Computed values

Calculations on vacancy-mediated Li diffusion in tantalum nitride (TaN) (space group P-6m2) (Ta-site substitutional–vacancy pair, vacancy also on the Ta site) with PBEsol on r2SCAN geometries (remark: not checked against measurements; a structure wasn't relaxed in its final electronic state) yield a vacancy–solute binding energy, positive for attraction of 0.69 eV.